First-principles data

| Formula | Functional | Remark | Result |
|---|---|---|---|
| Cr/In2AsP(110) Schottky contact | r2SCAN with HSE06 band edges | this method failed a lab check: a barrier's change between two contacts on one III–V crystal; this method failed a lab check: a barrier's change between two nitrides or other such compounds on Si or Ge | n-type SBH -0.15 eV; p-type SBH 0.90 eV |
| TiSi2/CdZnTe2(001) Schottky contact | r2SCAN with HSE06 band edges | this method failed a lab check: a barrier's change between two contacts on one III–V crystal; this method failed a lab check: a barrier's change between two nitrides or other such compounds on Si or Ge | n-type SBH 0.71 eV; p-type SBH 0.77 eV |
| Td-MoTe2 contact to monolayer BiOBr | r2SCAN+rVV10 with HSE06 band edges | this method failed a lab check: a barrier's change between two contacts, against spectra | n-type SBH -0.213 eV |
| ErAu2/β-Ga2O3(-201) Schottky contact | r2SCAN with HSE06 band edges | this method failed its lab check; 4f levels left out | n-type SBH -0.16 eV; p-type SBH 4.35 eV |
| Y(0001)–KCl(001) (rock salt structure) interface | r2SCAN+rVV10 with HSE06 band edges | - | n-type SBH 1.13 eV |
| InBi/GaN(10-10) Schottky contact | r2SCAN with HSE06 band edges | this method failed its lab check | n-type SBH 1.15 eV |
| TaN(100) contact to monolayer BiOBr | r2SCAN+rVV10 with HSE06 band edges | this method failed a lab check: a barrier's change between two contacts, against spectra | n-type SBH -0.888 eV |
| orthorhombic Bi2SiO5(100) covered by cubic CoSi2(110) | r2SCAN+rVV10 with HSE06 band edges | this method failed a lab check: a barrier's change between two metals on one substrate | n-type SBH 1.09 eV |
| amorphous Al0.6Nb0.4O1.9 on 4H-SiC | r2SCAN with hybrid band edges | a learned potential made the glass; this method failed a lab check: barrier for electrons | CBM of Al0.6Nb0.4O1.9 relative to 4H-SiC -0.054 eV |
| HfTe2 contact to monolayer BiOCl | r2SCAN+rVV10 with HSE06 band edges | this method failed a lab check: a barrier's change between two contacts, against spectra | n-type SBH 0.079 eV |
| amorphous Ti0.9Zr0.1O2 on monolayer MoS2 | r2SCAN with hybrid band edges | a learned potential made the glass; this method failed its lab check | CBM of Ti0.9Zr0.1O2 relative to MoS2 0.422 eV |
| amorphous Ti0.8Er0.2O1.63N0.18 on monolayer MoS2 | r2SCAN with hybrid band edges | a learned potential made the glass; this method failed its lab check; 4f levels left out | CBM of Ti0.8Er0.2O1.63N0.18 relative to MoS2 0.902 eV |
| Im-3m W(110) on Fd-3m Bi2Sn2O7(110) | r2SCAN+rVV10 with HSE06 band edges | this method failed a lab check: a barrier's change between two metals on one substrate | n-type SBH 0.68 eV |
| interface between amorphous Ti0.9Sc0.1O1.95 and GaAs | r2SCAN with hybrid band edges | a learned potential made the glass; this method failed its lab check | CBM of Ti0.9Sc0.1O1.95 relative to GaAs 0.78 eV |
| interface between amorphous Al0.8B0.2O1.5 and 4H-SiC | r2SCAN with hybrid band edges | a learned potential made the glass; this method failed a lab check: barrier for electrons | CBM of Al0.8B0.2O1.5 relative to 4H-SiC 1.241 eV |
| I41md NbAs(001) on Fm-3m SrS(100) | r2SCAN+rVV10 with HSE06 band edges | this method failed a lab check: a barrier's change between two metals on one substrate | n-type SBH 2.17 eV; p-type SBH 1.25 eV |